Computed values

We ran HSE06 on a Zn-for-Ga substitution adjacent to a Fe-for-Ga substitution in wurtzite gallium nitride in P63mc (charge -1, spin 5/2, about Cs symmetry, nucleus: Fe with 4 N at 1.92 to 1.98 Å, part of the defect and with the most spin) and found that its site spin magnetisation (Voronoi-cell integration) is 4.122 electrons, its Ns↑ − Ns↓ in the atom's PAW sphere is 0.017 electrons, its p-projected spin magnetization within the atom's PAW sphere is 0.091 electrons and its d-orbital spin population in the atom's PAW sphere is 3.923 electrons. We ran PBEsol on HSE06 geometries on Rh in an interstitial position in diamond cubic silicon (charge +1, spin 1, about Td symmetry, nucleus: Si with 4 Si at 2.36 Å, 6.08 Å from the atom with the most spin, mean of 24 alike) (remark: not a gapped ground state in this method) and found that its site spin magnetisation (Voronoi-cell integration) is 0.008 electrons. When a Cd-for-Si substitution in 4H-silicon carbide (4H polytype, charge -1, spin 1/2, on the hexagonal site of Si, about C1 symmetry, nucleus: Si with 4 C at 1.85 to 1.89 Å, 1.85 Å from the atom with the most spin) is calculated with HSE06, the site spin magnetisation (Voronoi-cell integration) is 0.008 electrons, the Ns↑ − Ns↓ in the atom's PAW sphere is -0.003 electrons, the p-projected spin magnetization within the atom's PAW sphere is -0.004 electrons and the d-orbital spin population in the atom's PAW sphere is 0.011 electrons. When interstitial Co in α-Al2O3 in R-3c (charge +2, spin 3/2, about Ci symmetry, nucleus: Co with 6 O at 1.98 to 1.99 Å and 2 Al at 2.25 Å, part of the defect and with the most spin) is calculated with HSE06, the site spin magnetisation (Voronoi-cell integration) is 2.607 electrons, the Ns↑ − Ns↓ in the atom's PAW sphere is 0.001 electrons, the p-projected spin magnetization within the atom's PAW sphere is 0.007 electrons and the d-orbital spin population in the atom's PAW sphere is 2.584 electrons. When a Ti-for-Hf substitution adjacent to a Mg-for-Hf substitution in m-hafnium oxide (charge -1, spin 1/2, about C1 symmetry, nucleus: Ti with 7 O at 1.78 to 2.40 Å, part of the defect, 4.2 Å from the atom with the most spin) is calculated with r²SCAN on HSE06 geometries (remark: this charge is never the stable one), the site spin magnetisation (Voronoi-cell integration) is -0.001 electrons. When an Os-for-Ti substitution in tetragonal strontium titanate (charge +2, spin 1, about C1 symmetry, nucleus: Ti with 6 O at 1.88 to 2.01 Å, 3.94 Å from the atom with the most spin) is calculated with PBEsol on HSE06 geometries (remark: some of the distortion may be the host's own), the site spin magnetisation (Voronoi-cell integration) is 0.026 electrons. When an O monovacancy adjacent to a F-for-O substitution in hexagonal lanthanum oxide (charge -1, spin 1, on the O site with 6 La at a mean 2.73 Å and the O site with 4 La at a mean 2.39 Å, about Cs symmetry, nucleus: La with 6 O at 2.31 to 2.75 Å and 1 F at 2.93 Å, 3.71 Å from the atom with the most spin) is calculated with HSE06, the site spin magnetisation (Voronoi-cell integration) is 0.133 electrons, the Ns↑ − Ns↓ in the atom's PAW sphere is 0.004 electrons, the p-projected spin magnetization within the atom's PAW sphere is 0.009 electrons, the d-orbital spin population in the atom's PAW sphere is 0.033 electrons and the Nf↑ − Nf↓ in the atom's PAW sphere is 0.013 electrons. We ran HSE06 on antisite Si on the Hf sublattice adjacent to a B-for-Si substitution in hafnon (hafnium silicate) (charge 0, spin 1/2, about C1 symmetry, nucleus: Si with 5 O at 1.68 to 1.86 Å, part of the defect, 1.68 Å from the atom with the most spin) (remark: a lower, rearranged state exists) and found that its site spin magnetisation (Voronoi-cell integration) is -0.006 electrons, its Ns↑ − Ns↓ in the atom's PAW sphere is -0.004 electrons, its p-projected spin magnetization within the atom's PAW sphere is -0.006 electrons and its d-orbital spin population in the atom's PAW sphere is 0.002 electrons.